Computed values

HSE06 ΔSCF on r2SCAN+rVV10 geometries gives a surface Hf atom (bonded to 6 O, and to N of the adsorbate; 1.2 Å below the adsorbate-free surface's top heavy atom) beside reacted SiMe3(NHSiMe3) (split into C3H9Si (on O) and C3H10NSi (on Hf)) on clean m-HfO<sub>2</sub>(-111) (at a coverage of 0.76/nm²) (remark: its lab check passed, but had no case like this; other products may be lower; less sure for a transition metal in a compound) a Hf 4f7/2 core-level shift with respect to the substrate line of -0.33 eV.